Computed values

At the GGA-PBEsol level, orthorhombic iron tetraboride (Pnnm) shows a density of states N(E) averaged over approximately EF ± 0.2 eV of 0.331 states/eV per atom.
At the PBE+SOC level, the (111) surface of Rh (Fm-3m) (4.4 Å film) shows a density of states N(E) averaged over approximately EF ± 0.2 eV of 1.830 states/eV per atom.
At the r²SCAN level, a (001)-oriented surface of face-centered cubic palladium (t_film = 5.9 Å) shows a density of states N(E) averaged over approximately EF ± 0.2 eV of 2.098 states/eV per atom.
According to GGA-PBE, a (010)-oriented surface of orthorhombic NbWO₄ (Cmmm) (t_film = 10.6 Å) has a density of states N(E) averaged over approximately EF ± 0.2 eV of 0.476 states/eV per atom.